DFT results

2H-SiGe, (11-20) slab, 9.9 Å thick hydrogen-passivated film
functional: GGA-PBE
surface energy relative to the bulk and H2 molecules: 0.243 J/m²